Computed values

Within r²SCAN on r²SCAN+rVV10 geometries, intact adsorbed RuO4 on Si(111), with one H on each top Si atom (coverage 0.87 per nm²) (remark: at best metastable, as a reacted form is lower; a bond of the surface opens) is found to have a change in the vacuum energy level from the adsorbate-free to the adsorbate-covered surface of 0.48 eV.
Reacted WF6 (split into F4W (on N and Si) and 2 × F (on Si)) on clean (0001) surface of β-Si3N4 (coverage 0.67 per nm²) was studied in r²SCAN on r²SCAN+rVV10 geometries (remark: the surface is metastable, as it has a lower form; other products may be lower), where its change in the vacuum energy level from the adsorbate-free to the adsorbate-covered surface equals -0.29 eV.
Within r²SCAN on r²SCAN+rVV10 geometries, the adsorbed product of the step O-H* + (O)2AlCl* → (O)3Al* + HCl (earlier: AlCl3 monomer binds at O-H and loses Cl as HCl, then the grafted group loses Cl as HCl to another O-H) on amorphous SiO2 with 4.1 OH per nm² (coverage 0.69 per nm²) (remark: one small patch, and a learned potential made the glass; the surface is metastable, as it has a lower form; the product may have lower forms) is found to have a change in the vacuum energy level from the adsorbate-free to the adsorbate-covered surface of 0.38 eV.
Reacted CF2 (split into CF (on Al and O) and F (on Al)) on clean α-Al2O3(0001) surface (coverage 0.73 per nm²) was studied in r²SCAN on r²SCAN+rVV10 geometries (remark: other products may be lower), where its change in the vacuum energy level from the adsorbate-free to the adsorbate-covered surface equals 0.50 eV.